DFT results

We ran r2SCAN on tetragonal Sc4GeSe3 (I4/mmm) and found that its relative increase in electrical resistivity with temperature at 300 K is 0.37 % per K, its ρ(77 K) is 3.1 μΩ cm, its ρ_wire (8 nm, 300 K, best of three axes) is 34 μΩ cm, its current-weighted electron mean free path at 300 K is 7.1 nm, its τ_Drude (300 K) is 11 fs and its electronic heat conductivity λe at 300 K by the Wiedemann–Franz–Lorenz law is 30 W/m·K.